{"formula": "SiGe(110)/KNdTe₂(101̄4) junction", "xc": "r2SCAN+rVV10", "W_sep [J m-2]": 0.663, "minimum interfacial distance [angstrom]": 2.64, "dipole-induced potential shift at the interface [eV]": 0.923}
{"formula": "Te(101̄0)/SrO(100) junction", "xc": "r2SCAN+rVV10", "W_sep [J m-2]": 0.444, "minimum interfacial distance [angstrom]": 2.23, "dipole-induced potential shift at the interface [eV]": 1.45}
{"formula": "RuSi(110)/InSb(110) junction", "xc": "r2SCAN+rVV10", "W_sep [J m-2]": 1.97, "minimum interfacial distance [angstrom]": 2.74, "dipole-induced potential shift at the interface [eV]": 1.27}
{"formula": "AlB2-type YSi₂(101̄0)/TiAl(110) junction", "xc": "r2SCAN+rVV10", "W_sep [J m-2]": 3.38, "minimum interfacial distance [angstrom]": 2.59, "junction contact potential [eV]": 0.371}
{"formula": "BaMg₂Sb₂(0001)/Sb₂Te₃(0001) junction, lattice match 2", "xc": "r2SCAN+rVV10", "W_sep [J m-2]": 0.396, "minimum interfacial distance [angstrom]": 2.92, "dipole-induced potential shift at the interface [eV]": -0.0859}
{"formula": "RbNdO₂(101̄4)/GaAs(110) junction", "xc": "r2SCAN+rVV10", "W_sep [J m-2]": 0.574, "minimum interfacial distance [angstrom]": 1.83, "dipole-induced potential shift at the interface [eV]": -2.06}
{"formula": "P63/mmc Ru(0001) on Pnnm InS(010)", "xc": "r2SCAN+rVV10", "remark": "this method failed a lab check: work of separation", "W_sep [J m-2]": 2.71}
{"formula": "BaCu₂O₂(001)/Sb₂S₃(101) junction, lattice match 2", "xc": "r2SCAN+rVV10", "W_sep [J m-2]": 0.918, "minimum interfacial distance [angstrom]": 1.99, "dipole-induced potential shift at the interface [eV]": -2.38}
{"formula": "Pm-3m Ni3Si(110) on Fm-3m ZrO2(110)", "xc": "r2SCAN+rVV10", "remark": "this method failed a lab check: work of separation", "W_sep [J m-2]": 2.83}
{"formula": "I4/mmm Ba2PbO4(110) on P42/mnm SnO2(101)", "xc": "r2SCAN+rVV10", "W_sep [J m-2]": 1.71, "minimum interfacial distance [angstrom]": 2.03, "dipole-induced potential shift at the interface [eV]": -2.06}
{"formula": "Ca₃SnO(100)/ZnSiN₂(100) junction", "xc": "r2SCAN+rVV10", "W_sep [J m-2]": 1.73, "minimum interfacial distance [angstrom]": 1.66, "dipole-induced potential shift at the interface [eV]": -1.74}
{"formula": "bcc W(110)/Ir(110) junction", "xc": "r2SCAN+rVV10", "W_sep [J m-2]": 6.14, "minimum interfacial distance [angstrom]": 2.53, "junction contact potential [eV]": -0.0546}
{"formula": "Fm-3m Pt(111) on P-3m1 Hf2N2S(0001)", "xc": "r2SCAN+rVV10", "remark": "this method failed a lab check: work of separation", "W_sep [J m-2]": 2.14}
{"formula": "Cu(100)/SiSe₂(110) junction", "xc": "r2SCAN+rVV10", "remark": "this method failed a lab check: work of separation", "W_sep [J m-2]": 0.549}
{"formula": "ZnSe(110)/Ag₂O(110) junction, lattice match 2", "xc": "r2SCAN+rVV10", "W_sep [J m-2]": 0.944, "minimum interfacial distance [angstrom]": 1.92, "dipole-induced potential shift at the interface [eV]": 0.312}
{"formula": "P63mc ZnO(11-20) on R-3c CaCO3(10-11)", "xc": "r2SCAN+rVV10", "W_sep [J m-2]": 0.792, "minimum interfacial distance [angstrom]": 1.99, "dipole-induced potential shift at the interface [eV]": 0.717}